Calculated properties

Within DFT-PBEsol, TlGd₂ (112̄0) in P6₃/mmc, hexagonal (5.4 Å slab) is found to have a mean distance to the nearest neighbour of 3.194 Å, a distance between the film's outermost nuclei of 3.375 Å and a shortest distance between two atoms of 3.149 Å.